According to r²SCAN+rVV10, a surface Zn atom (bonded to 3 O, and to O of the adsorbate; 1.8 Å below the adsorbate-free surface's top heavy atom) beside intact adsorbed dicobalt hexacarbonyl tert-butylacetylene on bare a-InGaZnO$_4$ (adsorbed at a surface density of 0.86 × 10¹⁴ per cm²) (remark: one small patch, and a learned potential made the glass) has a shortest bond length Zn-O of 1.89 Å, a longest bond length Zn-O of 1.96 Å and a bond length Zn-O (to the adsorbate) of 2.25 Å.